Relaxed structures from a DFT study of Si on P's site at the In core of the Lomer edge dislocation in InP (F-43m)

They can include metastable forms and reference structures, such as a clean host or a free molecule. Learned potentials proposed many of the starting structures, and made any amorphous part.

The defect in the dipole's cell (In280P279Si, charge +1), relaxed in r2SCAN:
560
Lattice="20.6708 -20.9767 -2.0937 20.6722 20.9767 2.0832 0 0 16.707" pbc="T T T"
In 20.713 -18.766 -0.005
P 22.871 -17.264 -0.006
P 18.735 -17.217 -0.005
In 21.266 -12.778 -0.005
In 25.399 -12.805 -0.008
In 17.216 -12.661 -0.004
In 13.134 -12.461 -0.003
P 23.348 -11.263 -0.007
P 27.555 -11.345 -0.007
P 19.284 -11.206 -0.004
P 11.022 -11.109 -0.002
P 15.237 -11.114 -0.003
In 8.916 -6.966 -0.002
In 13.121 -6.979 -0.003
In 17.192 -6.838 -0.003
In 21.201 -6.744 -0.005
In 25.356 -6.736 -0.006
In 29.582 -6.648 -0.007
In 33.806 -6.647 -0.008
P 11.026 -5.625 -0.002
P 6.927 -5.448 -0.002
P 15.098 -5.438 -0.003
P 19.12 -5.227 -0.004
P 23.232 -5.225 -0.005
P 27.412 -5.174 -0.006
P 35.974 -5.174 -0.008
P 31.693 -5.058 -0.007
In 9.193 -1.528 -0.003
In 12.907 -1.512 -0.002
In 1.589 -0.766 0.001
In 5.79 -0.812 0.001
In 16.382 -0.83 -0.003
In 20.487 -0.771 -0.004
In 24.687 -0.738 -0.005
In 28.968 -0.65 -0.006
In 38.711 -0.736 -0.009
In 34.424 -0.649 -0.008
P 20.233 -20.211 2.083
In 19.008 -15.752 2.083
In 23.128 -15.786 2.082
P 21.113 -14.253 2.083
P 25.276 -14.301 2.088
P 17.122 -14.091 2.085
In 19.299 -9.76 2.083
In 23.364 -9.761 2.081
In 27.549 -9.794 2.081
In 11.02 -9.713 2.087
In 15.231 -9.72 2.088
P 13.13 -8.355 2.095
P 8.915 -8.348 2.094
P 17.269 -8.258 2.084
P 25.449 -8.254 2.082
P 21.312 -8.22 2.083
P 29.62 -8.201 2.082
In 11.019 -4.275 2.096
In 7 -4.06 2.108
In 15.003 -4.043 2.097
In 18.897 -3.77 2.086
In 23.014 -3.742 2.083
In 27.261 -3.663 2.082
In 36.129 -3.662 2.08
In 31.695 -3.509 2.081
P 5.249 -2.278 2.076
P 16.775 -2.276 2.089
P 20.873 -2.221 2.086
P 25.041 -2.208 2.083
P 38.345 -2.208 2.079
P 29.363 -2.117 2.082
P 34.025 -2.117 2.08
In 8.548 2.028 2.134
In 13.498 2.048 2.127
In 4.233 2.188 2.09
In 17.823 2.195 2.098
In 22.009 2.212 2.086
In 26.103 2.246 2.083
In 37.289 2.246 2.079
In 29.919 2.754 2.081
In 33.472 2.754 2.081
P 11.046 3.263 2.116
P 6.477 3.622 2.107
P 15.57 3.611 2.082
P 19.852 3.718 2.085
P 23.985 3.762 2.083
P 27.81 4.065 2.082
P 35.58 4.065 2.08
P 31.695 4.467 2.081
In 8.947 8.016 2.087
In 13.103 8.028 2.088
In 17.317 8.175 2.085
In 21.45 8.197 2.084
In 25.503 8.319 2.082
In 29.582 8.517 2.082
P 11.022 9.616 2.087
P 15.165 9.638 2.086
P 19.368 9.711 2.085
P 23.431 9.767 2.083
P 27.481 9.867 2.082
In 25.512 14.13 2.082
In 17.361 14.243 2.085
In 21.512 14.231 2.084
P 23.587 15.745 2.083
P 19.481 15.751 2.084
P 9.1 -2.706 2.179
P 12.914 -2.644 2.185
In 20.708 -18.767 4.172
P 22.863 -17.259 4.171
P 18.732 -17.216 4.172
In 21.264 -12.777 4.171
In 25.394 -12.795 4.173
In 17.216 -12.661 4.174
In 13.134 -12.461 4.175
P 23.343 -11.258 4.173
P 27.552 -11.34 4.172
P 19.282 -11.205 4.172
P 11.022 -11.11 4.177
P 15.238 -11.115 4.178
In 8.935 -6.952 4.186
In 13.11 -6.963 4.189
In 17.193 -6.841 4.174
In 21.201 -6.743 4.171
In 25.357 -6.735 4.17
In 29.582 -6.647 4.169
In 33.805 -6.646 4.169
P 11.029 -5.597 4.215
P 6.921 -5.465 4.195
P 15.104 -5.445 4.186
P 19.121 -5.229 4.174
P 23.233 -5.225 4.172
P 27.412 -5.174 4.17
P 35.973 -5.173 4.168
P 31.693 -5.057 4.169
In 9.619 -1.203 4.205
In 12.353 -1.163 4.235
In 5.706 -0.855 4.178
In 1.568 -0.768 4.176
In 16.319 -0.84 4.186
In 20.475 -0.766 4.175
In 24.685 -0.738 4.172
In 28.967 -0.65 4.17
In 38.704 -0.737 4.167
In 34.422 -0.65 4.168
P 7.912 0.627 4.201
P 14.107 0.626 4.181
P 3.751 0.74 4.175
P 18.286 0.739 4.174
P 22.481 0.766 4.172
P 26.698 0.824 4.171
P 36.69 0.825 4.167
P 30.578 1.372 4.169
P 32.811 1.372 4.169
In 11.038 4.846 4.196
In 6.65 5.12 4.181
In 15.386 5.112 4.175
In 19.59 5.194 4.175
In 23.711 5.227 4.172
In 27.696 5.499 4.17
In 35.694 5.498 4.169
In 31.695 5.819 4.169
P 8.921 6.457 4.181
P 13.135 6.47 4.183
P 17.434 6.664 4.172
P 21.605 6.722 4.172
P 25.597 6.887 4.171
P 29.589 7.128 4.17
P 33.801 7.127 4.169
In 11.023 11.178 4.175
In 15.168 11.188 4.174
In 19.349 11.214 4.173
In 23.412 11.212 4.171
In 27.485 11.262 4.174
P 17.266 12.723 4.173
P 25.44 12.712 4.171
P 13.095 12.776 4.174
P 21.399 12.752 4.172
In 19.705 17.238 4.172
In 23.817 17.205 4.175
P 21.841 18.755 4.171
P 20.232 -20.211 6.261
In 19.009 -15.753 6.261
In 23.127 -15.784 6.26
P 21.112 -14.251 6.26
P 25.279 -14.306 6.259
P 17.123 -14.093 6.261
In 19.298 -9.76 6.261
In 23.362 -9.756 6.26
In 27.548 -9.79 6.259
In 11.021 -9.711 6.267
In 15.23 -9.717 6.267
P 13.13 -8.355 6.276
P 8.917 -8.349 6.273
P 17.269 -8.258 6.263
P 25.448 -8.252 6.259
P 21.309 -8.218 6.261
P 29.62 -8.199 6.258
In 11.019 -4.139 6.271
In 7.046 -4.024 6.27
In 14.98 -4.013 6.268
In 18.899 -3.766 6.263
In 23.015 -3.741 6.261
In 27.262 -3.663 6.259
In 36.126 -3.662 6.257
In 31.695 -3.508 6.258
P 9.067 -2.598 6.266
P 12.963 -2.583 6.264
P 5.245 -2.287 6.267
P 16.786 -2.279 6.265
P 20.878 -2.222 6.261
P 25.044 -2.208 6.26
P 38.342 -2.208 6.256
P 29.363 -2.117 6.258
P 34.024 -2.117 6.257
In 8.498 2.013 6.28
In 13.527 2.029 6.274
In 4.214 2.183 6.265
In 17.827 2.187 6.264
In 22.009 2.211 6.261
In 26.102 2.245 6.26
In 37.287 2.245 6.256
In 29.918 2.753 6.258
In 33.471 2.753 6.257
P 11.021 3.222 6.266
P 6.46 3.619 6.266
P 15.58 3.615 6.263
P 19.852 3.715 6.261
P 23.985 3.761 6.26
P 27.81 4.064 6.258
P 35.579 4.064 6.257
P 31.694 4.466 6.257
In 8.944 8.024 6.266
In 13.105 8.031 6.269
In 17.316 8.175 6.261
In 21.45 8.198 6.261
In 25.502 8.318 6.26
In 29.582 8.516 6.259
P 11.023 9.618 6.265
P 15.166 9.64 6.265
P 19.367 9.71 6.261
P 23.431 9.767 6.26
P 27.48 9.864 6.262
In 25.507 14.122 6.266
In 17.36 14.244 6.261
In 21.508 14.228 6.261
P 23.584 15.739 6.261
P 19.48 15.752 6.26
In 20.708 -18.767 8.349
P 22.862 -17.259 8.349
P 18.732 -17.216 8.349
In 21.265 -12.777 8.349
In 25.395 -12.795 8.345
P 23.344 -11.258 8.347
P 27.553 -11.34 8.346
P 19.284 -11.205 8.35
In 21.201 -6.743 8.35
In 25.357 -6.735 8.348
In 29.582 -6.647 8.347
In 33.805 -6.646 8.346
P 19.122 -5.23 8.35
P 23.234 -5.225 8.349
P 27.413 -5.174 8.348
P 35.973 -5.173 8.346
P 31.693 -5.057 8.347
In 20.474 -0.767 8.349
In 24.685 -0.737 8.348
In 28.967 -0.65 8.347
In 38.703 -0.737 8.344
In 34.421 -0.65 8.345
P 18.286 0.738 8.35
P 22.481 0.765 8.348
P 26.698 0.824 8.348
P 36.689 0.825 8.344
P 30.578 1.372 8.346
P 32.811 1.373 8.346
In 19.587 5.191 8.349
In 23.709 5.225 8.348
In 27.695 5.497 8.347
In 35.694 5.497 8.345
In 31.695 5.818 8.346
P 21.602 6.72 8.348
P 25.595 6.885 8.347
P 29.588 7.125 8.346
P 33.801 7.125 8.345
In 19.347 11.212 8.35
In 23.41 11.209 8.35
P 21.398 12.75 8.349
In 19.7 17.236 8.349
In 23.808 17.202 8.349
P 21.834 18.754 8.348
In 17.219 -12.664 8.351
In 13.135 -12.463 8.351
P 11.022 -11.115 8.351
P 15.241 -11.121 8.351
In 8.944 -6.931 8.352
In 13.096 -6.932 8.351
In 17.187 -6.834 8.35
P 11.021 -5.555 8.351
P 6.928 -5.448 8.352
P 15.105 -5.437 8.351
In 9.639 -1.231 8.351
In 12.379 -1.222 8.352
In 1.567 -0.77 8.354
In 5.712 -0.849 8.352
In 16.314 -0.838 8.35
P 7.928 0.609 8.352
P 14.098 0.617 8.351
P 3.75 0.738 8.353
In 11.022 4.821 8.352
In 6.653 5.113 8.352
In 15.385 5.114 8.351
P 8.92 6.454 8.352
P 13.124 6.456 8.351
P 17.433 6.665 8.35
In 11.022 11.181 8.352
In 15.17 11.191 8.351
In 27.488 11.263 8.351
P 17.267 12.726 8.35
P 25.438 12.706 8.353
P 13.095 12.778 8.351
P 20.233 -20.21 10.438
In 19.01 -15.753 10.439
In 23.128 -15.786 10.439
P 21.113 -14.253 10.438
P 25.277 -14.301 10.431
P 17.123 -14.094 10.439
In 19.299 -9.76 10.438
In 23.365 -9.761 10.438
In 27.549 -9.794 10.437
In 11.021 -9.711 10.436
In 15.231 -9.717 10.434
P 13.13 -8.354 10.426
P 8.917 -8.349 10.43
P 17.27 -8.258 10.437
P 25.45 -8.254 10.436
P 21.312 -8.22 10.438
P 29.62 -8.201 10.435
In 11.019 -4.14 10.431
In 7.046 -4.025 10.434
In 14.98 -4.013 10.433
In 18.898 -3.766 10.436
In 23.015 -3.74 10.437
In 27.262 -3.662 10.436
In 36.126 -3.662 10.434
In 31.695 -3.508 10.435
P 9.066 -2.599 10.435
P 12.962 -2.582 10.44
P 5.244 -2.288 10.438
P 16.786 -2.279 10.435
P 20.878 -2.221 10.437
P 25.044 -2.208 10.436
P 38.342 -2.208 10.433
P 29.363 -2.117 10.435
P 34.024 -2.116 10.434
In 8.498 2.014 10.423
In 13.527 2.028 10.427
In 4.214 2.183 10.442
In 17.827 2.187 10.434
In 22.009 2.211 10.436
In 26.102 2.245 10.436
In 37.287 2.245 10.433
In 29.918 2.753 10.435
In 33.471 2.753 10.435
P 11.021 3.222 10.437
P 6.459 3.619 10.439
P 15.579 3.615 10.439
P 19.852 3.716 10.438
P 23.984 3.761 10.437
P 27.81 4.064 10.435
P 35.579 4.064 10.434
P 31.694 4.466 10.435
In 8.945 8.023 10.438
In 13.105 8.031 10.433
In 17.315 8.174 10.438
In 21.447 8.195 10.437
In 25.5 8.315 10.436
In 29.582 8.513 10.435
P 11.023 9.618 10.438
P 15.166 9.64 10.437
P 19.366 9.71 10.438
P 23.428 9.763 10.436
P 27.479 9.859 10.436
In 25.518 14.134 10.436
In 17.359 14.243 10.439
In 21.508 14.228 10.437
P 23.584 15.739 10.437
P 19.479 15.751 10.438
In 20.714 -18.767 12.527
P 22.871 -17.264 12.526
P 18.736 -17.218 12.527
In 21.266 -12.777 12.526
In 25.399 -12.805 12.527
In 17.217 -12.661 12.526
In 13.134 -12.46 12.527
P 23.348 -11.263 12.526
P 27.555 -11.345 12.524
P 19.284 -11.205 12.527
P 11.022 -11.11 12.526
P 15.238 -11.115 12.523
In 8.935 -6.951 12.517
In 13.11 -6.962 12.513
In 17.194 -6.841 12.526
In 21.202 -6.744 12.526
In 25.357 -6.736 12.525
In 29.583 -6.648 12.524
In 33.805 -6.647 12.523
P 11.028 -5.597 12.488
P 6.921 -5.464 12.508
P 15.104 -5.445 12.516
P 19.122 -5.229 12.525
P 23.234 -5.226 12.525
P 27.413 -5.174 12.524
P 35.973 -5.174 12.523
P 31.693 -5.058 12.523
In 9.62 -1.203 12.495
In 12.353 -1.163 12.469
In 5.705 -0.856 12.526
In 1.569 -0.768 12.531
In 16.318 -0.839 12.514
In 20.475 -0.766 12.523
In 24.685 -0.738 12.524
In 38.705 -0.737 12.521
In 28.967 -0.65 12.524
In 34.422 -0.649 12.523
P 7.912 0.626 12.499
P 14.107 0.627 12.521
P 3.751 0.74 12.532
P 18.286 0.739 12.524
P 22.481 0.766 12.525
P 26.698 0.825 12.525
P 36.69 0.825 12.522
P 30.578 1.372 12.523
P 32.811 1.373 12.523
In 11.038 4.844 12.51
In 6.651 5.12 12.524
In 15.386 5.112 12.526
In 19.589 5.193 12.524
In 23.71 5.226 12.525
In 27.695 5.497 12.524
In 35.695 5.497 12.523
In 31.695 5.818 12.523
P 8.922 6.457 12.523
P 13.135 6.47 12.519
P 17.433 6.664 12.528
P 21.604 6.722 12.526
P 25.595 6.885 12.525
P 29.588 7.125 12.524
P 33.801 7.125 12.523
In 11.022 11.178 12.528
In 15.168 11.188 12.527
In 19.348 11.213 12.527
In 23.41 11.209 12.523
In 27.488 11.263 12.52
P 17.266 12.724 12.527
P 25.438 12.706 12.518
P 13.094 12.776 12.528
P 21.398 12.75 12.526
In 19.7 17.236 12.527
In 23.808 17.202 12.524
P 21.834 18.754 12.526
P 9.099 -2.705 14.523
P 12.914 -2.644 14.518
P 20.245 -20.214 14.614
In 19.01 -15.752 14.614
In 23.132 -15.786 14.613
P 21.116 -14.254 14.614
P 25.291 -14.317 14.613
P 17.123 -14.091 14.615
In 19.299 -9.76 14.616
In 23.364 -9.761 14.613
In 27.549 -9.795 14.612
In 11.02 -9.713 14.615
In 15.232 -9.72 14.612
P 13.13 -8.355 14.606
P 8.916 -8.348 14.609
P 17.269 -8.258 14.616
P 25.45 -8.255 14.613
P 21.312 -8.22 14.614
P 29.62 -8.202 14.612
In 11.019 -4.274 14.606
In 6.999 -4.06 14.595
In 15.003 -4.042 14.604
In 18.897 -3.77 14.612
In 23.014 -3.742 14.613
In 27.261 -3.663 14.612
In 36.129 -3.662 14.611
In 31.695 -3.509 14.611
P 5.25 -2.276 14.631
P 16.775 -2.276 14.611
P 20.873 -2.221 14.612
P 25.041 -2.208 14.613
P 38.345 -2.207 14.61
P 29.363 -2.117 14.612
P 34.025 -2.117 14.611
In 8.542 2.019 14.572
In 13.495 2.051 14.575
In 4.234 2.189 14.617
In 17.823 2.195 14.602
In 22.009 2.212 14.612
In 26.102 2.246 14.613
In 37.29 2.245 14.61
In 29.919 2.753 14.612
In 33.472 2.753 14.611
P 11.045 3.261 14.588
P 6.478 3.623 14.598
P 15.57 3.611 14.619
P 19.851 3.718 14.614
P 23.984 3.761 14.614
P 27.81 4.064 14.613
P 35.58 4.064 14.611
P 31.695 4.466 14.612
In 8.947 8.016 14.617
In 13.103 8.028 14.614
In 17.316 8.175 14.615
In 21.45 8.197 14.614
In 25.502 8.318 14.612
In 29.582 8.517 14.611
P 11.022 9.616 14.616
P 15.165 9.638 14.616
P 19.367 9.711 14.615
P 23.43 9.767 14.613
P 27.48 9.864 14.609
In 25.507 14.123 14.605
In 17.359 14.243 14.616
In 21.508 14.229 14.614
P 23.584 15.74 14.613
P 19.479 15.752 14.615
P 3.782 0.733 16.706
Si 8.091 0.686 16.709
P 14.081 0.661 16.704
P 18.309 0.766 16.703
P 22.485 0.769 16.702
P 26.699 0.825 16.702
P 36.694 0.824 16.698
P 30.579 1.372 16.7
P 32.812 1.373 16.7
In 11.036 4.828 16.704
In 6.664 5.091 16.706
In 15.384 5.116 16.704
In 19.588 5.193 16.703
In 23.71 5.227 16.702
In 27.696 5.499 16.701
In 35.695 5.498 16.699
In 31.695 5.819 16.7
P 8.925 6.448 16.706
P 13.13 6.464 16.705
P 17.433 6.664 16.704
P 21.603 6.722 16.703
P 25.596 6.887 16.701
P 29.589 7.127 16.7
P 33.802 7.127 16.699
In 11.023 11.177 16.705
In 15.169 11.187 16.704
In 19.349 11.214 16.704
In 23.412 11.212 16.702
In 27.485 11.262 16.697
P 17.266 12.723 16.704
P 25.44 12.712 16.7
P 13.095 12.776 16.705
P 21.4 12.752 16.703
In 19.705 17.238 16.704
In 23.818 17.206 16.699
P 21.841 18.755 16.704
